Calculated properties

[r2SCAN] Fe3Co7 (C2/m): average Bader volume per Fe atom = 10.8 Å3, average Bader volume per Co atom = 11.4 Å3